- tetragonal GaAuMn2 (space group P4/mmm): MACE-MPA-0 (machine-learned potential) V/N 15.2 Å^3/atom
- rhombohedral ordered Zn3P0.5As1.5 (space group R-3m): PBEsol formation enthalpy 0.05 eV/atom
- cubic HInO2 (space group Pa-3): PBEsol Poisson's ratio (Hill) 0.304, longitudinal acoustic velocity (polycrystalline average) 6.422 km s⁻¹, polycrystalline transverse sound velocity 3.408 km s⁻¹, Debye temperature from elastic constants 537.0 K
- orthorhombic NbHf3O8 (space group Pmm2), -0.75% uniaxial strain along [001]: PBE calculated band gap 0.00 eV
- cubic NaNiF3 (space group Pm-3m): PBEsol (remark: doubtful) bulk modulus K 96 GPa
- hexagonal LuPO4 (space group P6_222): PBEsol hole effective mass (harmonic mean over directions) 4.441 mₑ
- rhombohedral Ga5In2P7 (space group R3m), +4.5% uniaxial strain along [1-100]: GFN1-xTB (tight binding) V/N 23.8 Å^3/atom
- tetragonal ordered Zr0.2Ti0.8N (space group I4/m), +2% biaxial strain in the (001) plane: r2SCAN strain component in the direction normal to (001) -0.887 %
- monoclinic ordered Pb2ZnSe0.5Te2.5 (space group Pm): PBE calculated band gap 0.58 eV
- fluorite-type CoSi2 (space group Fm-3m), +1% uniaxial strain along [111]: PBEsol density of states N(E) averaged over approximately E_F ± 0.2 eV 0.339 states/eV per atom, average Fermi velocity 7.557 10⁵ m/s, energy relative to the unstrained structure 1.027 meV atom⁻¹, uniaxial stress (tension positive) 2.560 GPa
- 2H-AlP, +2% uniaxial strain along [1-100], other dimensions held: PBEsol calculated band gap 1.69 eV [experiment: unstrained AlP (F-43m): band gap = 2.45 eV (300 K, indirect)]
- trigonal Al8N5P3 (space group P3m1): PET-OMat-S (machine-learned potential) (remark: without LO-TO splitting) top zone-centre optical mode 774 1/cm
- orthorhombic ordered NiGe0.5Si0.5 (space group Pmn2_1), on the lattice of Pd2GeSi: LDA density of states N(E) averaged over approximately E_F ± 0.2 eV 0.418 states/eV per atom
- 15R-ZnS (space group R3m): BLYP calculated direct gap E_g,dir 1.966 eV [experiment: ZnS (zincblende, F-43m): band gap = 3.8 eV (direct)]
- rhombohedral AgSbSe2 (space group R-3m): PBEsol V/N 22.7 Å^3/atom
- hexagonal ZrMoN2 (space group P-6m2): WC density of states N(E) averaged over approximately E_F ± 0.2 eV 0.527 states/eV per atom